Q: What does r²SCAN give for a Si dangling bond (backed by three O) with Sb in place of the Si near the interface of SiO2 on Si(110) (z = 4.3 Å into amorphous SiO2, with z = 0 at interface 2) (remark: one site in one model; not checked against measurements)?
A: The passivation reaction energy (negative if exothermic) exchanging atoms with rhombohedral Sb and Si (Fermi level at mid-gap of Si) is 1.79 eV.